Simulation summary

We ran r2SCAN meta-GGA on rhombohedral Au4Hf3 (R-3) and found that its V/N is 19.1 Å³ per atom.

When orthorhombic CLi (Immm) (-1.2% (001) biaxial strain) is calculated with PBE+D3, the calculated E_g (direct) is 3.397 eV.

We ran DFT (PBEsol) on monoclinic NTiW (Cm) ((001) biaxial strain, ε_∥ = -2.25%, ε_⊥ = 0) and found that its density of states within about 0.2 eV of the Fermi energy is 0.347 states/eV per atom, its energy difference ΔE with respect to the unstrained lattice is 26.99 meV atom⁻¹ and its average in-plane stress (tensile positive) is -16.83 GPa.

We ran HSE06@PBE on monoclinic ordered Mg0.5Zn0.5Cl2 (P2/m) and found that its calculated E_g (direct) is 5.853 eV.

We ran GFN1-xTB (tight binding) on In7P4As3 (Cm) and found that its bulk modulus B_0 is 61 GPa.

We ran MACE-MPA-0 (machine-learned potential) on rhombohedral C5Hf3Nb2 (R-3m) (+1.6% (0001) biaxial strain) and found that its V/N is 12.3 Å³ per atom.

We ran r2SCAN+rVV10 on monoclinic HfN2Nb (C2/m) (C2/m atomic arrangement) and found that its density of states within about 0.4 eV of the Fermi energy is 0.331 states/eV per atom.

We ran DFT-LDA on cubic AsTi (F-43m) and found that its density of states within about 0.2 eV of the Fermi energy is 1.138 states/eV per atom and its mean Fermi velocity ⟨v_F⟩ is 2.528 10⁵ m/s.

When rhombohedral ordered SnS1.25Se0.75 (R3m) (-0.8% (0001) biaxial strain) is calculated with DFT-LDA, the unit-cell parameter a is 7.299 Å, the lattice parameter c is 18.26 Å, the mass density is 5.157 g/cm³, the average nearest-neighbor distance is 2.588 Å, the d_min(S–first shell) is 2.550 Å and the maximum first-shell S–neighbour separation r_max is 2.570 Å.

When monoclinic Hf2O8TiW (C2/m) (+0.8% (010) biaxial strain) is calculated with PET-MAD-S 1.6 (machine-learned potential), the energy difference ΔE with respect to the unstrained lattice is 1.263 meV atom⁻¹ and the average in-plane stress (tensile positive) is 2.279 GPa.

When sinoite (N2OSi2) (-2% (001) biaxial strain) is calculated with GW (G0W0@PBE), the calculated E_g (direct) is 7.453 eV.

When tetragonal AsCe2GaSb4 (I4mm) (-1.2% (001) biaxial strain) is calculated with MS2, the density of states within about 0.2 eV of the Fermi energy is 0.880 states/eV per atom.